DFT results

* trigonal Fe8 Hf3 Mn1 (space group P3m1, No. 156): DFT (r2SCAN) mass density 10.23 g/cm^3, E$_{compound}$ − E$_{competing}$ phases 18 meV atom⁻¹, E$_{coh}$ per atom 5.16 eV atom⁻¹, DOS at the Fermi level 0.37 per eV per atom
* CaGeO3 (space group P21/c): DFT (r2SCAN) computed E$_{g}$ 4.07 eV
* (201) HoRhO$_{3}$ perovskite surface: DFT (r2SCAN) γ$_{surf}$ 1.93 J/m²
* LaYbSe3 (space group Cmcm), (131) surface: r²SCAN+rVV10 work function φ 4.92 eV
* tetragonal B14 Cu16 Pb1 Po1 Se32 (space group I$\bar{4}$, No. 82): DFT (r2SCAN) ΔE$_{f}$ -0.10 eV atom⁻¹
* Ti5Ir3 (space group P4/mmm), (111) surface: DFT (r2SCAN) γ$_{surf}$ 2.20 J/m²
* orthorhombic La3 Nb8 O24 (space group Pmm2, No. 25): DFT (r2SCAN) mass density 5.24 g/cm^3, E$_{compound}$ − E$_{competing}$ phases 12 meV atom⁻¹, E$_{coh}$ per atom 6.90 eV atom⁻¹, DOS at the Fermi level 0.09 per eV per atom
* WGeAs (space group C2/m): DFT-LDA shear modulus of elasticity 116 GPa, E 284 GPa
* Pb2AuI7 (space group P-1), (012) surface: r²SCAN+rVV10 γ$_{surf}$ 0.25 J/m²
* orthorhombic Co4 Y3 (space group Immm, No. 71): DFT (r2SCAN) ΔE$_{f}$ -0.10 eV atom⁻¹
* tetragonal Nb5 Ni4 P4 (space group I4/m, No. 87), face: (0 0 1), rich: P: DFT (r2SCAN) γ_(001) (most stable termination, P-rich limit) 1.82 J/m², Φ of the (001) surface (lowest-energy termination, P-rich limit) 4.82 eV
* pyrite-type MgSe2 (space group Pa-3): DFT (r2SCAN) net magnetic moment μ 0.00 μB per atom
* MgPd2In3 (space group Cmcm), (111) surface: DFT (r2SCAN) γ$_{surf}$ 0.95 J/m²
* hexagonal Ge1 Ni2 Sc6 (space group P$\bar{6}$2m, No. 189): DFT (r2SCAN) (remark: the magnetic order is undecided) net magnetic moment μ 0.14 μB per atom
* (011) orthorhombic Hf4 O1 surface (space group Cmce, No. 64): DFT (r2SCAN) γ$_{surf}$ 2.18 J/m²
* hexagonal Al1 Ca1 La1 (space group P6$_{3}$/mmc, No. 194): DFT (r2SCAN) ΔE$_{f}$ -0.33 eV atom⁻¹
* Ta4MoC4 (space group I4/m), (001) surface: DFT (PBEsol) work function φ 3.86 eV
* tetragonal Ba5 O1 S4 (space group I4, No. 79): DFT (r2SCAN) ΔE$_{f}$ -2.43 eV atom⁻¹
* monoclinic In2 O7 Si2 (space group C2/m, No. 12), Cu$_{\mathrm{i}}$ center: the study of a defect (r²SCAN, against HSE06's band edges) defect formation energy at mid-gap under the most favorable growth conditions 1.47 eV, E$_{f}$(Cu_i) at E$_{F}$ = E$_{VBM}$ + E$_{g}$/2 with μ_Cu at its elemental value 1.47 eV
* Cs2SnO3 (space group Cmcm): DFT (r2SCAN) volume per atom 21.4 A^3/atom
* tetragonal As1 Bi1 O4 (space group I4$_{1}$/a, No. 88): hybrid DFT (HSE06) computed minimum direct band gap 4.55 eV
* ReHg8As7P8 (space group P1): r²SCAN+rVV10 net magnetic moment μ 0.00 μB per atom
* trigonal In2 Pt2 Sc1 (space group P$\bar{3}$m1, No. 164): DFT (r2SCAN) mass density 11.02 g/cm^3, E$_{compound}$ − E$_{competing}$ phases -15 meV atom⁻¹, E$_{coh}$ per atom 4.95 eV atom⁻¹, DOS at the Fermi level 0.27 per eV per atom
* (11$\bar{1}$) monoclinic Cu1 Ga5 Se8 surface (space group C2, No. 5): DFT (r2SCAN) (remark: may be polar) γ$_{surf}$ 0.49 J/m²